DFT results

Within HSE06-D3(BJ)//r2SCAN+rVV10, the reaction [C6H5N]H* + Ru(EtCp)2 → [C6H5N]Ru(EtCp)* + EtCpH (Ru(EtCp)2 = bis(ethylcyclopentadienyl)ruthenium) at a full inhibitor layer of aniline (bound by aniline + OH* → C6H6N* + H2O; 4.6 per nm²) on hydroxylated monoclinic HfO₂(1̄11) slab with a terminal OH density of 2.3 nm⁻² and a bridging OH density of 2.3 nm⁻² (surface cell area 1.31 nm²) (remark: not checked against measurements; from a constrained structure, not a true saddle) is found to have a transition-state energy relative to the separated reactants of 10.04 eV and an activation barrier from the adsorbed state of 10.69 eV.
The reaction [C6H5N]H* + AlH3(NMe3) → [C6H5N]AlH2(NMe3)* + H2 (AlH3(NMe3) = trihydrido(trimethylamine)aluminium) at a full inhibitor layer of aniline (bound by aniline → C6H6N* + ½ H2; 4.5 per nm²) on bare TiN(100) surface (surface cell area 1.78 nm²) was studied in r2SCAN+rVV10 (remark: not checked against measurements; its electronic state is in doubt), where its activation barrier from the adsorbed state equals 2.12 eV.